Formula & Functional & Remark & Result \\
\hline
cubic TaC(100)/cubic BaO(100) interface & r2SCAN+rVV10 with HSE06 band edges & this method failed a lab check: a barrier's change between two metals on one substrate & φ_Bn 0.516 eV; φ_Bp 2.71 eV \\
a-Si0.7Ta0.3O1.84N0.2 gate dielectric on GaN & r2SCAN with hybrid band edges & a learned potential made the glass; this method failed a lab check: barrier for electrons & conduction band discontinuity ΔE_c (positive if higher in Si0.7Ta0.3O1.84N0.2) 2.35 eV \\
cubic FeRh(110)/monoclinic SrBi2O4(100) interface & r2SCAN+rVV10 with HSE06 band edges & this method failed a lab check: a barrier's change between two metals on one substrate & φ_Bn 0.979 eV; φ_Bp 2.55 eV \\
cubic Pt(111)/orthorhombic Sr3SiO(100) interface & r2SCAN+rVV10 with HSE06 band edges & this method failed a lab check: a barrier's change between two metals on one substrate & φ_Bn 0.771 eV; φ_Bp -0.0882 eV \\